{"compound": "c-BN", "system": "oxygen–sulfur defect pair (O(N)–S(N)), charge +1, spin 1/2, about Cs symmetry, nucleus: S with 4 B at 1.70 to 1.79 Å, part of the defect, 1.7 Å from the atom with the most spin", "method": "HSE", "remark": "this charge is never the stable one; the isotropic part lacks core polarization", "principal ³³S hyperfine value (smallest in size) [MHz]": -13.5, "principal ³³S hyperfine value (middle in size) [MHz]": -13.6, "principal ³³S hyperfine value (largest in size) [MHz]": -15.9}
{"compound": "diamond-cubic Ge", "system": "gallium–sulfur defect pair (Ga(Ge)–S(Ge)), at the measured lattice, charge 0, spin 1/2, about C3v symmetry, nucleus: S with 3 Ge at 2.48 to 2.49 Å and 1 Ga at 2.52 Å, part of the defect, 2.48 Å from the atom with the most spin", "method": "HSE", "remark": "the cell is far too small for this state; sensitive to the k-mesh; the isotropic part lacks core polarization", "principal ³³S hyperfine value (smallest in size) [MHz]": 257, "principal ³³S hyperfine value (middle in size) [MHz]": 257, "principal ³³S hyperfine value (largest in size) [MHz]": 272}
{"compound": "monoclinic HfO2", "space_group": "P21/c", "system": "S on O's site next to Sr on Hf's site, charge -1, spin 1/2, on the O site with 3 Hf at a mean 2.08 Å, about C1 symmetry, nucleus: S with 2 O at 2.33 to 2.56 Å, 3 Hf at 2.44 to 2.73 Å and 1 Sr at 2.92 Å, part of the defect and with the most spin", "method": "HSE", "remark": "this charge is never the stable one; the isotropic part lacks core polarization", "principal ³³S hyperfine value (smallest in size) [MHz]": -30.4, "principal ³³S hyperfine value (middle in size) [MHz]": -30.9, "principal ³³S hyperfine value (largest in size) [MHz]": 154}